| Crystal | System | Theory | Remark | Result |
|---|---|---|---|---|
| loss of F⁻ from TiHF₃ on gas-phase electron attachment to leave neutral TiHF₂ | - | CCSD(T)//ωB97X-D3(BJ) | not checked against measurements | reaction threshold energy from thermochemistry at 0 K 2.68 eV |
| amorphous In-Ga oxide (In:Ga = 1:1) | O atom (neighbours Ga at 1.87 Å (which has 5 O), Ga at 1.89 Å (5 O), In at 2.07 Å (5 O); 3.64 Å from the defect) at an O vacancy (charge +2; the missing O was bonded to 3 In; nearest metals In at 1.9 Å, In at 2.3 Å, In at 2.4 Å, In at 3.1 Å and Ga at 3.2 Å), 1 eV broadening, energy scale calibrated to ZnO's measured peak | LAK with a full core hole on r2SCAN geometries | not checked against measurements; a learned potential made the glass | σ_peak (O K-edge absorption, 1st of 2 peaks) 0.93 Mb; maximum cross-section σ_max of O K-edge absorption peak 2 of 2 0.64 Mb |